Computed values

[GFN1-xTB (tight binding)] Ge₇C (P3m1) (remark: without LO-TO splitting): highest-frequency Γ mode without LO–TO splitting = 525 1/cm